Computed values

Fe3Zn (R-3m) | DFT-r2SCAN | calculated E_gap 0.00 eV
Co2Zn2SnSi (Amm2) | DFT-r2SCAN | formation energy per atom -0.01 eV atom⁻¹
W3MoO12 (Cm) | DFT-PBEsol | formation energy per atom -2.16 eV atom⁻¹
RbTlCu4Cl4I2 (Pm) | DFT-PBEsol (remark: doubtful: two programs disagree under PBEsol) | hole eff. mass (directional harmonic avg.) 7.146 m0